Simulation summary

Formula	Space group	Functional	Real dielectric function ε_1(633 nm)	ε_2 at 633 nm
NbGaAl₂	I-4m2	r²SCAN	17	26